Calculated properties

Crystal & Symmetry & Theory & Remark & Magnetic moment [μB/atom] \\
\hline
Zn$_8$TeSe$_7$ & F$\bar{4}$3m, #216 & r2SCAN meta-GGA & - & 0.00 \\
Ir$_6$LaK$_3$O$_{19}$ & R3, #146 & r2SCAN meta-GGA & - & 0.00 \\
Cd$_3$SiO$_4$F$_2$ & P2$_1$/m, #11 & HSE06 hybrid DFT & - & 0.00 \\
Mo$_5$Nb$_7$In$_4$O$_{24}$ & Amm2, #38 & r2SCAN meta-GGA & the magnetic order is undecided & 0.02 \\
FeNb2O6 & P42/mnm & r2SCAN+U & - & 0.00 \\
Ti2W3N5 & Cm & r2SCANh & - & 0.00 \\
KBa14GdNi16O32 & Pm & r2SCAN+U & the magnetic order is undecided & 0.11 \\
SnSc$_{15}$YSi$_{15}$O$_{56}$ & R$\bar{3}$c, #167 & r2SCAN meta-GGA & - & 0.00 \\
HgY$_3$Na$_3$O$_7$ & R3, #146 & HSE06 hybrid DFT & - & 0.00 \\
Al$_3$CuNi$_3$Si & R3, #146 & r2SCAN meta-GGA & - & 0.00 \\
Zn$_3$Tc$_{11}$W$_9$Si$_{37}$ & P4mm, #99 & r2SCAN meta-GGA & - & 0.00 \\
AlMoO3 & P21/m & r2SCAN+U & - & 0.00 \\
TaKSiO$_5$ & C2/c, #15 & r2SCAN meta-GGA & - & 0.00 \\
La2OSeF2 & P63/m & r2SCAN meta-GGA & - & 0.00 \\
Sc$_8$CsTe$_{10}$ & Pmm2, #25 & r2SCAN meta-GGA & - & 0.00 \\
ZnNi$_4$Y & P$\bar{6}$m2, #187 & r2SCAN meta-GGA & the magnetic order is undecided & 0.04 \\